Computed values

formula, symmetry, case, method, remark, ²⁹Si a_iso [MHz], anisotropic HF interaction constant b for ²⁹Si (defined by A∥ = a + 2b) [MHz]
beta-Si3N4, P63/m, "Hf on Si's site next to Si on N's site, charge -2, spin 1/2, on the N site with 3 Si at a mean 1.74 Å, about C1 symmetry, nucleus: Si with 1 N at 2.21 Å and 2 Si at 2.39 to 2.46 Å, part of the defect and with the most spin", DD-PBE0 on HSE06 geometries, the isotropic part lacks core polarization, 3.69, -51.7
4H-silicon carbide, -, "vanadium substituting for silicon next to phosphorus substituting for silicon, 4H polytype, charge 0, spin 1, on the quasi-cubic site of Si and the quasi-cubic site of Si, about C1 symmetry, nucleus: Si with 4 C at 1.84 to 1.90 Å, 3.09 Å from the atom with the most spin", DD-PBE0 on HSE06 geometries, the isotropic part lacks core polarization, -19.5, -0.86
diamond cubic Si, Fd-3m, "Zn on Si's site next to interstitial Cr, charge -1, spin 5/2, about C3v symmetry, nucleus: Si with 3 Si at 2.34 to 2.38 Å, 1 Zn at 2.45 Å and 1 Cr at 2.68 Å, 2.68 Å from the atom with the most spin, mean of 3 alike", DD-PBE0 on HSE06 geometries, "rough, as it's sensitive to the k-mesh; the isotropic part lacks core polarization", 4.34, -1.79